{"formula": "ordered In₀.₂₅Al₀.₂₅Ga₀.₅As", "sg": "I4̄", "xc": "vdW-DF3-opt2", "energy of mixing from InGa3As4 and InAl3As4 in the I-42m structure [meV/atom]": 2.511}